Na2MoCl6 (space group R-3) by DFT-HSE06 => computed least direct gap 1.64 eV
VSb2 (space group I4/mcm, #140) by DFT-r2SCAN => states at the Fermi level 0.46 per eV per atom
La3Co4Sn13 (space group Pm-3n, #223) by DFT-r2SCAN => states at the Fermi level 0.35 per eV per atom
SeF (space group P1, #1) by r2SCAN+rVV10 shifted to the HSE06 gap => computed onset above band gap 0.31 eV, onset of direct absorption at 10 per μm 2.58 eV, direct absorption at 589 nm 0.00 per μm, efficiency of an ideal solar cell 0.5 μm thick by direct absorption 13.1 %
Ag(HF2)2F2 (space group C2/m, #12) by DFT-HSE06 => computed least direct gap 2.63 eV
TaW4Mo5 (space group P4/mmm, #123) by DFT-r2SCAN => permittivity at 633 nm (ε1) -1.3, permittivity at 633 nm (ε2) 25
Sr2SnSe5 (space group P2_12_12, #18) by r2SCAN+rVV10 => computed band gap 1.29 eV
La3Ir2Si3 (space group Cmcm, #63) by DFT-r2SCAN => electrons per atom (filled shells, Si 3p) 2.8, band centre from the Fermi level (filled shells, Si 3p) -2.94 eV
NaH2SeI (space group Pmma, #51) by r2SCAN+rVV10 => electron mass (along c) 0.28 m_e, electron mass (along b) 0.33 m_e, electron mass (along a) 0.53 m_e
YbOSe (space group P4/nmm, #129) by DFT-r2SCAN => states at Fermi level with spin-orbit coupling 1.34 per eV per atom
VCoNiPt (space group Pmmm) by DFT-r2SCAN => electrons per atom (filled shells, V 3d) 3.9, band centre from the Fermi level (filled shells, V 3d) -2.62 eV, electrons per atom (filled shells, Co 3d) 7.8, band centre from the Fermi level (filled shells, Co 3d) -2.56 eV, electrons per atom (filled shells, Ni 3d) 8.8, band centre from the Fermi level (filled shells, Ni 3d) -2.34 eV
SrYCu2 (space group Amm2, #38) by DFT-r2SCAN => electrons per atom (filled shells, Y 4d) 2.2, band centre from the Fermi level (filled shells, Y 4d) -1.71 eV, electrons per atom (filled shells, Cu 3d) 9.8, band centre from the Fermi level (filled shells, Cu 3d) -3.18 eV
La2NiRh4Sb3 (space group P-4m2, #115) by DFT-r2SCAN => volume 20.6 Å³/atom
Y2Nb4Zn3C3 (space group C2/c, #15) by DFT-r2SCAN => volume 15.8 Å³/atom
Al5C3N (space group P63/mmc) by DFT-r2SCAN => electrons per atom (filled shells, Al 3p) 1.3, band centre from the valence band top (filled shells, Al 3p) -5.52 eV, electrons per atom (filled shells, C 2p) 3.9, band centre from the valence band top (filled shells, C 2p) -2.63 eV, electrons per atom (filled shells, N 2p) 4.6, band centre from the valence band top (filled shells, N 2p) -4.57 eV
Y3Ni4In7 (space group C2/m, #12) by DFT-r2SCAN => mean Bader charge (Y) 1.65 e, mean Bader charge (Ni) -0.84 e, mean Bader charge (In) -0.23 e
TlHgRu2O8 (space group C2/m, #12) by r2SCAN shifted to the HSE06 gap => computed onset above band gap 0.17 eV, onset of direct absorption at 10 per μm 0.60 eV, direct absorption at 589 nm 19 per μm, efficiency of an ideal solar cell 0.5 μm thick by direct absorption 7.8 %
CuCrW2O8 (space group C2/c, #15) by r2SCAN + spin-orbit coupling => orbital moments (spins along [−0.31 0 1], Cr) -0.041 μB, orbital moments (spins along b, Cr) -0.037 μB
Li2HPO3·H2O (space group P2_1/c, #14) by r2SCAN+rVV10 => elastic constant (C44) 14.6 GPa, elastic constant (C55) 13.5 GPa, elastic constant (C66) 33.3 GPa, elastic constant (C15) -5.1 GPa, elastic constant (C25) -2.5 GPa, elastic constant (C35) -6.4 GPa
PbMgNiO4 (space group Imma, #74) by r2SCAN+U => magnetic moment 0.00 μB/atom
Sc5Rh4Pd (space group P4/mmm, #123) by DFT-r2SCAN => interband ε2 (3 eV) 6.4, interband ε2 (5 eV) 13
Ca3MnGa3Ge2 (space group P-62m) by DFT-r2SCAN => magnetic moment 0.00 μB/atom
Zr4CO (space group P2/m) by DFT-r2SCAN => mean Bader basin volume (Zr) 18.6 Å³, mean Bader basin volume (C) 14.4 Å³, mean Bader basin volume (O) 11.3 Å³
BaRhSn (space group P2_1/c, #14) by DFT-r2SCAN => interband ε2 (3 eV) 8.9, interband ε2 (5 eV) 5.1